Relaxed structures from a DFT study of the reaction O-H* + GaMe3 → O-GaMe2* + CH4 (first ligand exchange) on hydroxylated α-Al2O3(0001), with 5.1 terminal OH and 5.1 bridging OH per nm²

They can include metastable forms, forms that only their symmetry keeps from distorting, and reference structures, such as a clean host or a free molecule. Many lattices were held, and may come from another functional. Learned potentials proposed many of the starting structures, and made any amorphous part.

A slab (56 Al, 3 C, 1 Ga, 37 H and 98 O atoms), relaxed in r2SCAN+rVV10 with the first 56 atoms held:
195
Lattice="12.5758 0 0 -6.2879 10.891 0 0 0 27.5" pbc="T T F"
H 12.078 0.426 6.001
H 7.579 1.984 6.002
H 3.086 3.545 6.004
H -1.402 5.098 6.001
H 6.686 6.653 6.001
H 2.189 8.203 6
H -2.3 9.76 6
O 7.993 1.37 6.608
O 3.509 2.935 6.608
O -0.982 4.489 6.608
O 7.103 6.042 6.608
O 2.608 7.594 6.608
O -1.886 9.149 6.608
O 6.199 10.703 6.608
H 1.772 1.181 8.071
H 9.855 2.739 8.071
H 5.36 4.297 8.069
H 0.868 5.855 8.068
H -3.622 7.409 8.068
H 4.464 8.963 8.068
H -0.028 10.52 8.068
Al 7.934 1.521 8.303
Al 3.443 3.078 8.302
Al -1.048 4.634 8.303
Al 7.036 6.189 8.303
Al 2.545 7.744 8.302
Al -1.947 9.3 8.302
Al 6.138 10.856 8.303
O 1.209 1.086 8.858
O 9.294 2.642 8.858
O 4.803 4.198 8.859
O 0.311 5.755 8.858
O -4.18 7.31 8.858
O 3.904 8.866 8.857
O -0.588 10.422 8.856
O 10.981 0.625 9.012
O 3.784 1.529 9.038
O 6.489 2.181 9.012
O -0.707 3.085 9.038
O 1.997 3.737 9.012
O 7.378 4.64 9.038
O -2.493 5.293 9.012
O 2.887 6.196 9.038
O 5.591 6.848 9.012
O -1.605 7.752 9.038
O 1.1 8.405 9.012
O 6.479 9.307 9.038
O -3.392 9.96 9.012
O 1.988 10.864 9.038
Al 5.336 1.127 9.858
Al 0.844 2.683 9.858
Al 8.929 4.239 9.858
Al 4.438 5.794 9.858
Al -0.054 7.351 9.858
Al -4.545 8.906 9.858
Al 3.54 10.462 9.858
Al 2.732 0.52 10.201
Al 10.817 2.076 10.2
Al 6.325 3.632 10.202
Al 1.835 5.188 10.201
Al -2.659 6.744 10.2
Al 5.426 8.299 10.201
Al 0.935 9.856 10.202
O 4.306 0.082 11.096
O 6.745 0.551 11.129
O 9.606 0.964 11.141
O -0.185 1.636 11.092
O 2.256 2.105 11.126
O 5.118 2.52 11.143
O 7.897 3.193 11.1
O 10.336 3.66 11.125
O 0.627 4.076 11.136
O 3.409 4.747 11.099
O 5.847 5.214 11.129
O 8.708 5.629 11.141
O -1.085 6.304 11.096
O 1.355 6.774 11.126
O 4.218 7.186 11.14
O 7 7.857 11.097
O -3.137 8.324 11.124
O -0.275 8.743 11.14
O 2.507 9.417 11.098
O 4.945 9.883 11.122
O -4.765 10.297 11.135
Al 12.561 0.003 11.947
Al -0.912 4.671 11.946
Al 8.069 1.562 11.959
Al 3.579 3.115 11.959
Al 7.17 6.227 11.956
Al 2.679 7.785 11.954
Al -1.815 9.34 11.953
Al 5.405 1.031 12.461
Al 0.92 2.584 12.455
Al 8.997 4.144 12.457
Al 4.504 5.698 12.457
Al 0.015 7.258 12.458
Al -4.477 8.807 12.457
Al 3.603 10.367 12.456
O 8.352 0.075 13.279
O 11.22 0.486 13.274
O 1.089 0.955 13.309
O 3.869 1.632 13.279
O 6.73 2.049 13.298
O 9.168 2.515 13.319
O -0.62 3.184 13.26
O 2.241 3.601 13.286
O 4.679 4.069 13.325
O 7.461 4.737 13.284
O -2.256 5.155 13.288
O 0.191 5.624 13.311
O 2.967 6.298 13.271
O 5.83 6.708 13.286
O 8.271 7.173 13.32
O -1.525 7.848 13.275
O 1.338 8.27 13.288
O 3.776 8.736 13.313
O 6.555 9.404 13.261
O -3.153 9.817 13.273
O -0.709 10.289 13.315
Al 2.661 0.508 14.226
Al 10.75 2.062 14.202
Al 6.247 3.631 14.22
Al 1.765 5.186 14.213
Al -2.732 6.74 14.227
Al 5.35 8.295 14.212
Al 0.856 9.855 14.225
Al -0.832 4.58 14.531
Al 2.743 7.697 14.55
Al -1.75 9.239 14.547
Al 6.341 10.797 14.536
Al 8.135 1.469 14.559
Al 3.649 3.021 14.561
Al 7.232 6.139 14.552
O 6.978 0.428 15.423
O 9.689 1.064 15.369
O 2.49 1.976 15.41
O 5.209 2.615 15.396
O -1.973 3.514 15.379
O 0.711 4.174 15.372
O 6.086 5.08 15.414
O 8.778 5.727 15.398
O 1.595 6.639 15.402
O 4.294 7.286 15.371
O -2.909 8.193 15.408
O -0.196 8.837 15.381
O 5.182 9.748 15.389
O -4.695 10.395 15.357
O -0.319 1.498 15.531
O -1.221 6.169 15.538
O 6.867 7.731 15.548
O -2.142 10.829 15.496
O 7.799 3.069 15.601
O 3.285 4.622 15.562
O 2.378 9.294 15.564
Al 5.494 1.037 16.113
Al 1.032 2.618 16.105
Al 9.171 4.178 16.071
Al 4.639 5.748 16.119
Al 0.142 7.285 16.113
Al -4.355 8.863 16.121
Al 3.746 10.411 16.113
H 11.72 1.381 16.335
H 2.715 4.527 16.345
H 6.31 7.651 16.343
H 1.809 9.208 16.349
H 7.212 2.97 16.374
H -1.735 6.061 16.358
H -2.601 10.726 16.353
O 5.067 0.773 17.737
O 0.848 2.742 17.795
O 9.497 4.276 17.788
O 4.575 5.912 17.812
O 0.007 7.316 17.806
O -4.526 9.053 17.794
O 3.714 10.599 17.803
H 6.315 3.626 17.934
H 10.273 3.773 18.066
H 1.209 2.112 18.42
H 5.038 5.366 18.447
H 0.485 6.745 18.407
H 4.139 10.006 18.424
H 5.417 1.241 18.493
H 7.316 2.236 18.481
H -4.281 8.43 18.481
C 6.855 3.186 18.785
H 7.302 6.628 18.797
H 6.095 2.95 19.54
Ga 8.298 4.356 19.522
H -3.657 6.819 19.538
C 7.958 6.296 19.608
H 9.864 2.489 20.358
H 7.489 6.595 20.55
C 9.579 3.479 20.731
H -2.086 4.073 20.855
H 9.15 3.335 21.726

A slab (56 Al, 2 C, 1 Ga, 33 H and 98 O atoms), relaxed in r2SCAN+rVV10 with the first 56 atoms held:
190
Lattice="12.5758 0 0 -6.2879 10.891 0 0 0 27.5" pbc="T T F"
H 12.078 0.426 6
H 7.579 1.984 6.002
H 3.086 3.545 6.004
H -1.402 5.098 6.001
H 6.686 6.653 6.001
H 2.189 8.203 6
H -2.3 9.76 6
O 7.993 1.371 6.608
O 3.509 2.935 6.607
O -0.982 4.489 6.608
O 7.103 6.043 6.608
O 2.608 7.594 6.608
O -1.886 9.149 6.608
O 6.199 10.703 6.608
H 1.772 1.181 8.071
H 9.855 2.739 8.071
H 5.36 4.297 8.069
H 0.868 5.855 8.068
H -3.622 7.409 8.069
H 4.464 8.963 8.069
H -0.028 10.52 8.068
Al 7.934 1.521 8.303
Al 3.443 3.078 8.303
Al -1.048 4.633 8.303
Al 7.036 6.189 8.303
Al 2.545 7.744 8.303
Al -1.947 9.3 8.302
Al 6.138 10.855 8.303
O 1.209 1.086 8.858
O 9.293 2.642 8.858
O 4.803 4.198 8.859
O 0.311 5.755 8.858
O -4.18 7.31 8.858
O 3.904 8.866 8.857
O -0.588 10.422 8.857
O 10.981 0.625 9.012
O 3.784 1.529 9.037
O 6.489 2.181 9.012
O -0.707 3.085 9.038
O 1.997 3.737 9.011
O 7.378 4.64 9.038
O -2.493 5.293 9.012
O 2.887 6.196 9.038
O 5.591 6.848 9.012
O -1.605 7.752 9.038
O 1.1 8.405 9.012
O 6.479 9.307 9.038
O -3.392 9.96 9.012
O 1.988 10.864 9.038
Al 5.336 1.127 9.858
Al 0.844 2.683 9.858
Al 8.929 4.239 9.858
Al 4.438 5.794 9.858
Al -0.054 7.351 9.858
Al -4.545 8.906 9.858
Al 3.539 10.462 9.858
Al 2.734 0.521 10.203
Al 10.812 2.078 10.198
Al 6.324 3.633 10.204
Al 1.834 5.187 10.2
Al -2.66 6.745 10.204
Al 5.43 8.296 10.202
Al 0.934 9.857 10.196
O 4.301 0.08 11.104
O 6.739 0.543 11.116
O 9.607 0.961 11.127
O -0.187 1.639 11.095
O 2.255 2.107 11.129
O 5.109 2.519 11.135
O 7.895 3.197 11.096
O 10.337 3.667 11.121
O 0.622 4.076 11.141
O 3.408 4.747 11.101
O 5.847 5.215 11.133
O 8.709 5.635 11.147
O -1.09 6.306 11.102
O 1.35 6.768 11.122
O 4.222 7.186 11.135
O 7.007 7.857 11.107
O -3.133 8.331 11.142
O -0.275 8.741 11.142
O 2.508 9.413 11.085
O 4.952 9.883 11.12
O -4.759 10.299 11.143
Al 12.56 0.005 11.942
Al 2.681 7.781 11.933
Al 8.063 1.558 11.951
Al 3.584 3.12 11.959
Al -0.922 4.673 11.953
Al 7.17 6.221 11.975
Al -1.806 9.341 11.97
Al 0.91 2.595 12.448
Al 3.605 10.375 12.44
Al 5.404 1.035 12.455
Al 8.982 4.143 12.46
Al 4.518 5.685 12.47
Al 0.006 7.254 12.455
Al -4.465 8.807 12.467
O 8.364 0.076 13.251
O 11.225 0.484 13.273
O 1.083 0.963 13.307
O 3.865 1.629 13.284
O 6.708 2.03 13.263
O 9.195 2.496 13.262
O -0.628 3.187 13.274
O 2.233 3.601 13.284
O 4.693 4.065 13.347
O 7.457 4.767 13.292
O -2.268 5.154 13.302
O 0.176 5.622 13.315
O 2.964 6.295 13.259
O 5.834 6.721 13.29
O -1.525 7.857 13.29
O 1.339 8.264 13.269
O 3.777 8.744 13.289
O 6.57 9.412 13.268
O -3.145 9.836 13.318
O -0.715 10.289 13.319
O 8.279 7.185 13.359
Al 2.646 0.54 14.197
Al 10.736 2.066 14.19
Al 1.751 5.184 14.201
Al -2.729 6.736 14.243
Al 5.346 8.307 14.179
Al 0.874 9.851 14.183
Al 6.298 3.606 14.326
Al 8.128 1.509 14.537
Al 2.738 7.695 14.516
Al -6.228 10.805 14.534
Al 3.641 3.035 14.551
Al -0.866 4.572 14.551
Al 7.235 6.137 14.589
Al -1.727 9.267 14.582
O 4.293 7.325 15.332
O 7.017 0.373 15.362
O 9.691 1.063 15.368
O 2.482 1.974 15.404
O 5.135 2.642 15.443
O 7.692 3.024 15.402
O -2.014 3.519 15.418
O 0.691 4.179 15.383
O 1.595 6.638 15.389
O -2.881 8.199 15.432
O -0.171 8.83 15.376
O 5.201 9.753 15.389
O -4.668 10.418 15.374
O -0.319 1.504 15.527
O 3.251 4.634 15.538
O 6.052 5.134 15.467
O 8.783 5.692 15.467
O -1.221 6.171 15.545
O 2.385 9.278 15.517
O 6.892 7.75 15.583
O -1.997 10.867 15.695
Al 8.98 4.01 15.999
Al 5.681 1.155 16.106
Al 1.026 2.622 16.096
Al 4.57 5.793 16.098
Al 0.147 7.279 16.101
Al -4.33 8.875 16.117
Al 3.734 10.393 16.065
H 11.682 1.406 16.305
H 2.672 4.575 16.317
H -1.813 6.052 16.306
H 6.282 7.678 16.336
H 1.812 9.176 16.295
H -2.652 10.796 16.408
O 6.191 1.287 17.822
O 0.884 2.71 17.801
O 8.945 3.571 17.756
O 4.238 6.089 17.751
O 0.067 7.385 17.808
O -4.34 9.076 17.818
O 3.663 10.457 17.778
H 6.185 4.553 17.929
H 6.525 0.437 18.137
H 9.794 3.232 18.064
H 4.08 9.77 18.3
H 1.222 2.027 18.38
H 0.599 6.818 18.367
H -3.866 8.484 18.403
H 4.582 5.561 18.471
Ga 7.454 2.644 18.8
C 6.235 4.128 18.932
H 5.245 3.786 19.242
H 9.05 0.763 19.402
H 6.6 4.893 19.621
C 8.42 1.444 19.978
H 7.722 0.86 20.585
H 9.049 2.023 20.66

A slab (56 Al, 2 C, 1 Ga, 33 H and 98 O atoms), relaxed in r2SCAN+rVV10 with the first 56 atoms held:
190
Lattice="12.5758 0 0 -6.2879 10.891 0 0 0 27.5" pbc="T T F"
H 12.078 0.426 6
H 7.579 1.984 6.002
H 3.086 3.545 6.004
H -1.402 5.098 6.001
H 6.686 6.653 6.001
H 2.189 8.203 6
H -2.3 9.76 6
O 7.993 1.371 6.608
O 3.509 2.935 6.607
O -0.982 4.489 6.608
O 7.103 6.043 6.608
O 2.608 7.594 6.608
O -1.886 9.149 6.608
O 6.199 10.703 6.608
H 1.772 1.181 8.071
H 9.855 2.739 8.071
H 5.36 4.297 8.069
H 0.868 5.855 8.068
H -3.622 7.409 8.069
H 4.464 8.963 8.069
H -0.028 10.52 8.068
Al 7.934 1.521 8.303
Al 3.443 3.078 8.303
Al -1.048 4.633 8.303
Al 7.036 6.189 8.303
Al 2.545 7.744 8.303
Al -1.947 9.3 8.302
Al 6.138 10.855 8.303
O 1.209 1.086 8.858
O 9.293 2.642 8.858
O 4.803 4.198 8.859
O 0.311 5.755 8.858
O -4.18 7.31 8.858
O 3.904 8.866 8.857
O -0.588 10.422 8.857
O 10.981 0.625 9.012
O 3.784 1.529 9.037
O 6.489 2.181 9.012
O -0.707 3.085 9.038
O 1.997 3.737 9.011
O 7.378 4.64 9.038
O -2.493 5.293 9.012
O 2.887 6.196 9.038
O 5.591 6.848 9.012
O -1.605 7.752 9.038
O 1.1 8.405 9.012
O 6.479 9.307 9.038
O -3.392 9.96 9.012
O 1.988 10.864 9.038
Al 5.336 1.127 9.858
Al 0.844 2.683 9.858
Al 8.929 4.239 9.858
Al 4.438 5.794 9.858
Al -0.054 7.351 9.858
Al -4.545 8.906 9.858
Al 3.539 10.462 9.858
Al 2.734 0.521 10.202
Al 10.812 2.078 10.198
Al 6.324 3.633 10.203
Al 1.833 5.188 10.2
Al -2.66 6.745 10.204
Al 5.429 8.296 10.203
Al 0.934 9.857 10.197
O 4.302 0.078 11.104
O 6.74 0.542 11.116
O 9.606 0.959 11.128
O -0.188 1.638 11.094
O 2.253 2.106 11.125
O 5.109 2.519 11.132
O 7.895 3.197 11.095
O 10.337 3.668 11.12
O 0.621 4.077 11.139
O 3.407 4.749 11.099
O 5.846 5.217 11.129
O 8.709 5.636 11.144
O -1.089 6.308 11.103
O 1.352 6.769 11.125
O 4.221 7.186 11.138
O 7.006 7.858 11.106
O -3.132 8.332 11.142
O -0.274 8.741 11.145
O 2.508 9.412 11.09
O 4.951 9.881 11.122
O -4.759 10.299 11.143
Al 12.559 0.004 11.942
Al 2.681 7.781 11.94
Al 8.063 1.558 11.951
Al 3.583 3.12 11.952
Al -0.921 4.674 11.952
Al 7.17 6.221 11.97
Al -1.805 9.341 11.975
Al 0.908 2.595 12.446
Al 3.604 10.373 12.445
Al 5.403 1.035 12.453
Al 8.984 4.142 12.459
Al 4.515 5.686 12.467
Al 0.007 7.257 12.459
Al -4.465 8.808 12.466
O 8.362 0.075 13.258
O 11.225 0.482 13.275
O 1.081 0.963 13.306
O 3.861 1.629 13.274
O 6.709 2.028 13.259
O 9.195 2.495 13.259
O -0.629 3.188 13.27
O 2.23 3.6 13.278
O 4.692 4.065 13.333
O 7.456 4.768 13.284
O -2.268 5.155 13.3
O 0.178 5.624 13.317
O 2.968 6.297 13.268
O 5.831 6.719 13.291
O -1.523 7.861 13.296
O 1.34 8.266 13.278
O 3.78 8.742 13.303
O 6.572 9.413 13.271
O -3.145 9.836 13.321
O -0.715 10.292 13.325
O 8.28 7.187 13.354
Al 2.646 0.541 14.19
Al 10.735 2.067 14.19
Al 1.752 5.182 14.208
Al -2.73 6.74 14.243
Al 5.354 8.304 14.189
Al 0.872 9.857 14.192
Al 6.298 3.606 14.316
Al 8.126 1.511 14.541
Al 3.637 3.032 14.534
Al -0.869 4.573 14.548
Al 2.74 7.697 14.527
Al -6.226 10.807 14.535
Al 7.236 6.134 14.578
Al -1.727 9.274 14.593
O 7.014 0.381 15.38
O 9.69 1.064 15.365
O 2.481 1.974 15.4
O 5.132 2.65 15.418
O 7.692 3.03 15.393
O -2.018 3.521 15.412
O 0.685 4.179 15.381
O 1.598 6.64 15.399
O 4.295 7.323 15.364
O -2.882 8.205 15.441
O -0.169 8.833 15.386
O 5.206 9.753 15.394
O -4.663 10.421 15.379
O -0.321 1.507 15.524
O 3.241 4.623 15.505
O 6.058 5.132 15.461
O 8.782 5.7 15.461
O -1.226 6.172 15.544
O 2.389 9.285 15.536
O 6.885 7.752 15.551
O -1.991 10.881 15.699
Al 8.977 4.018 15.994
Al 5.682 1.183 16.118
Al 1.026 2.624 16.095
Al 4.568 5.76 16.083
Al 0.142 7.276 16.103
Al -4.341 8.872 16.114
Al 3.744 10.401 16.07
H 11.687 1.409 16.307
H 2.718 4.546 16.322
H -1.821 6.054 16.303
H 6.297 7.671 16.319
H 1.797 9.196 16.301
H -2.678 10.85 16.383
O 8.957 3.599 17.75
O 6.126 1.437 17.831
O 0.867 2.708 17.796
O 4.211 5.8 17.762
O 0.075 7.376 17.811
O -4.466 9.013 17.816
O 3.715 10.477 17.784
H 9.775 3.163 18.019
H 3.766 6.569 18.121
H 6.423 0.623 18.257
H 4.315 9.953 18.317
H 1.267 2.078 18.395
H 6.54 5.135 18.409
H 0.446 6.699 18.378
H -4.038 8.406 18.42
Ga 7.42 2.8 18.829
C 6.438 4.411 19.216
H 8.831 0.714 19.308
H 5.374 4.251 19.382
C 8.314 1.456 19.919
H 6.877 4.845 20.12
H 7.591 0.95 20.567
H 9.049 1.94 20.569

A slab (56 Al, 2 C, 1 Ga, 33 H and 98 O atoms), relaxed in r2SCAN+rVV10 with the first 56 atoms held:
190
Lattice="12.5758 0 0 -6.2879 10.891 0 0 0 27.5" pbc="T T F"
H 12.078 0.426 6
H 7.579 1.984 6.002
H 3.086 3.545 6.004
H -1.402 5.098 6.001
H 6.686 6.653 6.001
H 2.189 8.203 6
H -2.3 9.76 6
O 7.993 1.371 6.608
O 3.509 2.935 6.607
O -0.982 4.489 6.608
O 7.103 6.043 6.608
O 2.608 7.594 6.608
O -1.886 9.149 6.608
O 6.199 10.703 6.608
H 1.772 1.181 8.071
H 9.855 2.739 8.071
H 5.36 4.297 8.069
H 0.868 5.855 8.068
H -3.622 7.409 8.069
H 4.464 8.963 8.069
H -0.028 10.52 8.068
Al 7.934 1.521 8.303
Al 3.443 3.078 8.303
Al -1.048 4.633 8.303
Al 7.036 6.189 8.303
Al 2.545 7.744 8.303
Al -1.947 9.3 8.302
Al 6.138 10.855 8.303
O 1.209 1.086 8.858
O 9.293 2.642 8.858
O 4.803 4.198 8.859
O 0.311 5.755 8.858
O -4.18 7.31 8.858
O 3.904 8.866 8.857
O -0.588 10.422 8.857
O 10.981 0.625 9.012
O 3.784 1.529 9.037
O 6.489 2.181 9.012
O -0.707 3.085 9.038
O 1.997 3.737 9.011
O 7.378 4.64 9.038
O -2.493 5.293 9.012
O 2.887 6.196 9.038
O 5.591 6.848 9.012
O -1.605 7.752 9.038
O 1.1 8.405 9.012
O 6.479 9.307 9.038
O -3.392 9.96 9.012
O 1.988 10.864 9.038
Al 5.336 1.127 9.858
Al 0.844 2.683 9.858
Al 8.929 4.239 9.858
Al 4.438 5.794 9.858
Al -0.054 7.351 9.858
Al -4.545 8.906 9.858
Al 3.539 10.462 9.858
Al 2.734 0.521 10.202
Al 10.812 2.078 10.197
Al 6.323 3.633 10.204
Al 1.834 5.187 10.2
Al -2.66 6.745 10.204
Al 5.429 8.296 10.203
Al 0.934 9.856 10.197
O 4.302 0.079 11.104
O 6.74 0.543 11.116
O 9.606 0.96 11.127
O -0.188 1.639 11.094
O 2.254 2.106 11.126
O 5.109 2.519 11.133
O 7.894 3.197 11.095
O 10.337 3.668 11.119
O 0.621 4.076 11.139
O 3.408 4.748 11.099
O 5.847 5.217 11.132
O 8.708 5.636 11.146
O -1.089 6.306 11.102
O 1.352 6.769 11.123
O 4.222 7.186 11.138
O 7.006 7.858 11.108
O -3.133 8.332 11.142
O -0.274 8.742 11.143
O 2.509 9.412 11.088
O 4.951 9.881 11.122
O -4.76 10.299 11.144
Al 12.558 0.005 11.943
Al 8.063 1.558 11.949
Al 2.681 7.78 11.941
Al 3.583 3.121 11.953
Al -0.921 4.674 11.952
Al 7.171 6.223 11.975
Al -1.805 9.34 11.972
Al 0.909 2.594 12.446
Al 3.604 10.371 12.444
Al 5.403 1.034 12.454
Al 8.982 4.144 12.457
Al 4.517 5.687 12.469
Al 0.009 7.255 12.458
Al -4.467 8.81 12.468
O 8.362 0.074 13.255
O 11.224 0.482 13.272
O 1.08 0.963 13.306
O 3.863 1.628 13.28
O 6.707 2.029 13.262
O 9.193 2.498 13.259
O -0.63 3.188 13.27
O 2.231 3.599 13.277
O 4.694 4.065 13.339
O 7.458 4.769 13.291
O -2.269 5.155 13.3
O 0.178 5.622 13.315
O 2.967 6.296 13.264
O 5.834 6.721 13.296
O -1.523 7.859 13.288
O 1.341 8.264 13.274
O 3.78 8.74 13.3
O 6.569 9.412 13.273
O -3.145 9.838 13.319
O -0.713 10.291 13.324
O 8.278 7.187 13.357
Al 2.642 0.541 14.193
Al 10.736 2.067 14.186
Al 1.753 5.182 14.209
Al -2.728 6.74 14.239
Al 5.347 8.307 14.192
Al 0.876 9.849 14.192
Al 6.297 3.61 14.319
Al 8.126 1.508 14.533
Al 3.635 3.035 14.539
Al -0.866 4.574 14.548
Al 2.746 7.691 14.528
Al -6.231 10.804 14.537
Al 7.234 6.143 14.588
Al -1.725 9.27 14.585
O 7.018 0.377 15.373
O 9.69 1.071 15.357
O 2.481 1.975 15.402
O 5.13 2.652 15.432
O 7.687 3.022 15.401
O -2.015 3.523 15.415
O 0.685 4.177 15.383
O 1.595 6.64 15.394
O 4.301 7.311 15.358
O -2.881 8.2 15.427
O -0.172 8.831 15.382
O 5.194 9.756 15.398
O -4.667 10.421 15.377
O -0.321 1.505 15.519
O 3.237 4.632 15.5
O 6.064 5.132 15.47
O 8.783 5.699 15.464
O -1.224 6.174 15.54
O 2.393 9.277 15.527
O 6.892 7.761 15.586
O -1.993 10.872 15.705
Al 8.976 4.016 15.977
Al 5.677 1.17 16.096
Al 1.023 2.622 16.095
Al 4.571 5.758 16.096
Al 0.145 7.278 16.104
Al -4.323 8.88 16.123
Al 3.732 10.408 16.077
H 11.696 1.396 16.307
H 2.716 4.563 16.32
H -1.814 6.055 16.302
H 6.263 7.713 16.325
H 1.838 9.158 16.315
H -2.666 10.816 16.403
O 8.944 3.566 17.739
O 4.13 5.845 17.742
O 6.175 1.37 17.818
O 0.854 2.686 17.799
O 0.055 7.36 17.812
O -4.288 9.084 17.821
O 3.708 10.427 17.785
H 9.808 3.264 18.045
H 6.418 0.519 18.204
H 9.546 0.199 18.305
H 1.205 2.006 18.374
H 6.415 4.897 18.356
H 0.61 6.799 18.357
H -3.806 8.487 18.394
H 4.572 5.444 18.486
Ga 7.472 2.669 18.786
C 6.368 4.202 19.196
H 5.336 3.894 19.38
H 8.151 0.361 19.806
H 9.496 1.506 19.923
C 8.407 1.412 19.968
H 6.753 4.709 20.084
H 8.114 1.65 20.995

A slab (56 Al, 2 C, 1 Ga, 33 H and 98 O atoms), relaxed in r2SCAN+rVV10 with the first 56 atoms held:
190
Lattice="12.5758 0 0 -6.2879 10.891 0 0 0 27.5" pbc="T T F"
H 12.078 0.426 6.001
H 7.579 1.984 6.002
H 3.086 3.545 6.004
H -1.402 5.098 6.001
H 6.686 6.653 6.001
H 2.189 8.203 6
H -2.3 9.76 6
O 7.993 1.37 6.608
O 3.509 2.935 6.608
O -0.982 4.489 6.608
O 7.103 6.042 6.608
O 2.608 7.594 6.608
O -1.886 9.149 6.608
O 6.199 10.703 6.608
H 1.772 1.181 8.071
H 9.855 2.739 8.071
H 5.36 4.297 8.069
H 0.868 5.855 8.068
H -3.622 7.409 8.068
H 4.464 8.963 8.068
H -0.028 10.52 8.068
Al 7.934 1.521 8.303
Al 3.443 3.078 8.302
Al -1.048 4.634 8.303
Al 7.036 6.189 8.303
Al 2.545 7.744 8.302
Al -1.947 9.3 8.302
Al 6.138 10.856 8.303
O 1.209 1.086 8.858
O 9.294 2.642 8.858
O 4.803 4.198 8.859
O 0.311 5.755 8.858
O -4.18 7.31 8.858
O 3.904 8.866 8.857
O -0.588 10.422 8.856
O 10.981 0.625 9.012
O 3.784 1.529 9.038
O 6.489 2.181 9.012
O -0.707 3.085 9.038
O 1.997 3.737 9.012
O 7.378 4.64 9.038
O -2.493 5.293 9.012
O 2.887 6.196 9.038
O 5.591 6.848 9.012
O -1.605 7.752 9.038
O 1.1 8.405 9.012
O 6.479 9.307 9.038
O -3.392 9.96 9.012
O 1.988 10.864 9.038
Al 5.336 1.127 9.858
Al 0.844 2.683 9.858
Al 8.929 4.239 9.858
Al 4.438 5.794 9.858
Al -0.054 7.351 9.858
Al -4.545 8.906 9.858
Al 3.54 10.462 9.858
Al 2.734 0.521 10.202
Al 10.812 2.078 10.198
Al 6.324 3.632 10.204
Al 1.834 5.187 10.2
Al -2.66 6.745 10.204
Al 5.429 8.296 10.203
Al 0.934 9.857 10.197
O 4.301 0.08 11.104
O 6.739 0.543 11.116
O 9.607 0.96 11.127
O -0.188 1.639 11.095
O 2.254 2.107 11.128
O 5.109 2.519 11.134
O 7.895 3.196 11.096
O 10.338 3.667 11.121
O 0.621 4.076 11.141
O 3.407 4.747 11.1
O 5.846 5.215 11.131
O 8.709 5.636 11.145
O -1.09 6.306 11.103
O 1.35 6.768 11.122
O 4.222 7.185 11.136
O 7.006 7.858 11.106
O -3.133 8.332 11.141
O -0.275 8.741 11.142
O 2.509 9.412 11.086
O 4.951 9.882 11.121
O -4.76 10.299 11.143
Al 12.56 0.005 11.942
Al 2.681 7.781 11.936
Al 8.063 1.558 11.951
Al 3.584 3.12 11.956
Al -0.922 4.674 11.954
Al 7.171 6.221 11.972
Al -1.806 9.341 11.971
Al 0.908 2.595 12.448
Al 3.605 10.373 12.443
Al 5.403 1.034 12.454
Al 8.983 4.142 12.459
Al 4.516 5.686 12.469
Al 0.006 7.255 12.457
Al -4.466 8.808 12.466
O 8.363 0.075 13.255
O 11.225 0.483 13.275
O 1.082 0.964 13.308
O 3.863 1.631 13.28
O 6.708 2.029 13.261
O 9.195 2.495 13.262
O -0.63 3.187 13.276
O 2.232 3.601 13.284
O 4.692 4.066 13.342
O 7.457 4.767 13.288
O -2.269 5.154 13.302
O 0.176 5.622 13.316
O 2.964 6.295 13.261
O 5.834 6.72 13.289
O -1.526 7.858 13.291
O 1.339 8.265 13.27
O 3.779 8.742 13.294
O 6.57 9.413 13.269
O -3.146 9.837 13.318
O -0.715 10.29 13.321
O 8.279 7.186 13.355
Al 2.645 0.542 14.193
Al 10.734 2.067 14.193
Al 1.75 5.184 14.204
Al -2.73 6.738 14.243
Al 5.349 8.304 14.185
Al 0.873 9.851 14.187
Al 6.298 3.607 14.321
Al 8.127 1.507 14.538
Al 3.637 3.037 14.546
Al 2.741 7.692 14.52
Al -6.228 10.806 14.535
Al -0.868 4.572 14.553
Al 7.235 6.137 14.582
Al -1.728 9.27 14.585
O 4.295 7.319 15.342
O 7.016 0.376 15.369
O 9.691 1.063 15.37
O 2.481 1.974 15.403
O 5.132 2.649 15.435
O 7.691 3.024 15.398
O -2.019 3.522 15.422
O 0.689 4.179 15.385
O 1.595 6.639 15.391
O -2.883 8.202 15.435
O -0.173 8.831 15.378
O 5.202 9.752 15.391
O -4.666 10.421 15.378
O -0.32 1.505 15.528
O 3.247 4.635 15.529
O 6.06 5.131 15.465
O 8.782 5.699 15.462
O -1.223 6.173 15.546
O 2.384 9.279 15.518
O 6.886 7.753 15.568
O -1.995 10.873 15.697
Al 8.972 4.018 15.993
Al 5.679 1.166 16.103
Al 1.026 2.623 16.098
Al 4.577 5.779 16.097
Al 0.146 7.28 16.103
Al -4.335 8.873 16.115
Al 3.735 10.392 16.066
H 11.682 1.405 16.307
H 2.68 4.574 16.317
H -1.814 6.054 16.307
H 6.282 7.68 16.326
H 1.816 9.175 16.3
H -2.67 10.824 16.393
O 6.17 1.351 17.82
O 0.887 2.712 17.803
O 8.911 3.609 17.756
O 4.234 6.034 17.752
O 0.069 7.379 17.81
O -4.387 9.045 17.818
O 3.666 10.448 17.778
H 9.751 3.256 18.075
H 6.5 0.513 18.171
H 4.095 9.767 18.299
H 1.222 2.03 18.385
H 6.405 4.966 18.435
H 0.607 6.811 18.364
H -3.924 8.451 18.408
H 4.572 5.516 18.481
Ga 7.428 2.695 18.805
H 5.222 3.86 19.21
C 6.263 4.191 19.189
H 8.969 0.729 19.338
C 8.401 1.448 19.934
H 6.52 4.608 20.166
H 7.708 0.907 20.585
H 9.095 1.997 20.577
